Simulation summary

Au2Nb3 (space group I4/mmm, No. 139), r2SCAN-relaxed structure by PBEsol + Boltzmann transport with a constant mean free path (remark: not checked against measurements) => Δρ_⊥/ρ_0 (orbital, averaged over three axes, Bλ = 100 T·nm) 1.8 %, Δρ_⊥/ρ_0 (orbital, averaged over three axes, Bλ = 1000 T·nm) 44 %, longitudinal orbital MR (three-axis average, field × mean free path = 100 T nm) 0.98 %, longitudinal orbital MR (three-axis average, field × mean free path = 1000 T nm) 24 %
h-boron nitride (space group P6_3/mmc, No. 194), Pt replacing B by HSE06 => PL FWHM (300 K, hole capture, initial charge -1) 0.55 eV